Calculated properties

[PBEsol] hafnium germanide HfGe [Pnma, orthorhombic], same cell size and shape as HfSi: bulk modulus = 187 GPa
[PBEsol] WIr8 [I4/mmm]: bulk modulus = 380 GPa
[PBEsol] Au4Co3IrTe8 [R-3m]: bulk modulus = 78 GPa
[MACE-MPA-0 (machine-learned potential)] Li2SOH2 [P1, triclinic], P1 ordering, 58% unlike pairs: bulk modulus = 29 GPa
[SevenNet-0+D3(BJ) (machine-learned potential)] C6Cl8O4 [P-1, triclinic] (remark: doubtful: it relaxed to a cell whose proportions differ from the given one's by over 8%): bulk modulus = 5 GPa
[r2SCAN] Sr3Al3Si2VO14 [P321]: bulk modulus = 113 GPa
[MACE-MPA-0 (machine-learned potential)] Ni-Ag-Pb-Bi compound Ni3AgPb2Bi [Cm, monoclinic]: bulk modulus = 74 GPa
[rVV10] C4H5BrIN3 [P-1, triclinic]: bulk modulus = 15 GPa
[SevenNet-0 (machine-learned potential)] Cu-Au-Sn compound CuAuSn6 [R-3, rhombohedral]: bulk modulus = 57 GPa
[PET-OMat-S (machine-learned potential)] Ti-Ta-Mo-Ni compound Ti2TaMoNi2 [P4mm, tetragonal]: bulk modulus = 164 GPa
[HSE06] Lu-Li-Sn compound LuLiSn2 [P4/nmm, tetragonal]: bulk modulus = 52 GPa
[PET-OMAD-S (machine-learned potential)] Zr3GeN [Cmcm, orthorhombic]: bulk modulus = 145 GPa
[PET-OMAD-S (machine-learned potential)] Sr-Mg-Ga compound SrMgGa4 [P6/mmm, hexagonal]: bulk modulus = 44 GPa
[PET-OMat-S (machine-learned potential)] Ta-Nb-Ru-Co compound Ta2Nb2Ru5Co [P-1, triclinic]: bulk modulus = 242 GPa
[EAM (force field)] NiCu5 [Cmmm], at 5 GPa: bulk modulus = 145 GPa
[r2SCAN] Ti-Cu-Al compound Ti5Cu4Al [P4/mmm, tetragonal]: bulk modulus = 129 GPa
[vdW-DF-cx] magnesium silver aluminum telluride Mg2AgAlTe4 [I-42m, tetragonal]: bulk modulus = 42 GPa
[PBEsol] CdTiO3 [Pnma]: bulk modulus = 206 GPa [experimental value: bulk modulus 212 GPa (perovskite, isotropic aggregate)]
[PET-OMat-S (machine-learned potential)] calcium palladium germanide CaPd3Ge [Imma, orthorhombic]: bulk modulus = 70 GPa
[PBEsol] tantalum lead selenide TaPbSe2 [P63/mmc, hexagonal]: bulk modulus = 68 GPa
[SevenNet-l3i5 (machine-learned potential)] La-Mn compound LaMn2 [Fd-3m, cubic] (remark: not the ground state): bulk modulus = 97 GPa
[PET-MAD-S 1.6 (machine-learned potential)] AgGa2S3Br [Cm, monoclinic]: bulk modulus = 35 GPa
[SevenNet-0 (machine-learned potential)] cesium lithium chloride CsLi2Cl3 [P-4m2, tetragonal]: bulk modulus = 21 GPa
[PET-MAD-S 1.6 (machine-learned potential)] calcium palladium hydride Ca2PdH4 [I4/mmm, tetragonal]: bulk modulus = 47 GPa
[LDA] ScAsTe [P4/nmm, tetragonal]: bulk modulus = 84 GPa
[PET-OMat-S (machine-learned potential)] Pd3CoPtNi5 [Pm]: bulk modulus = 187 GPa
[PBEsol] copper niobium oxide CuNbO3 [P21/c, monoclinic]: bulk modulus = 191 GPa
[PET-MAD-S 1.6 (machine-learned potential)] Nb-Zn-Tl compound NbZn2Tl [P4/mmm, tetragonal]: bulk modulus = 111 GPa
[SevenNet-l3i5 (machine-learned potential)] Lu6Cu2ZnAg3 [I4mm]: bulk modulus = 74 GPa
[r2SCAN] scandium silver silicide Sc5Ag4Si [P4/mmm, tetragonal]: bulk modulus = 90 GPa
[PET-OMAD-S (machine-learned potential)] W-Nb-Al compound W2NbAl5 [I4/mmm, tetragonal], same cell size and shape as Ti2NbAl5: bulk modulus = 137 GPa
[r2SCAN] barium bismuth bromide Ba2BiBr [R-3m, rhombohedral], same cell size and shape as Ba2BiI: bulk modulus = 15 GPa